With SevenNet-0 (machine-learned potential), we obtain for Ga3Al2As2Sb3 (R3m, #160) (remark: without LO-TO splitting) a highest Γ-point phonon frequency of 295 cm-1.
With PET-MAD-S 1.6+D3(BJ) (machine-learned potential), we obtain for InGa2Al3Se3S3 (P31m, #157) an E_form of -0.85 eV atom⁻¹.